Task: estimate the DFT-r2SCAN result for P substituting for Ni at the coincidence interface of NiAl(110) with Si-terminated 3C-SiC(111) (most stable site, one solute atom per 1.16 nm², matched at 10:14 surface cells, rotated by 10.9°, SiC strained by 1.4% and -0.6%) (remark: an idealized interface, with no sites tried inside the SiC).
Answer: magnetic moment of the P solute (Hirshfeld) 0.00 Bohr magnetons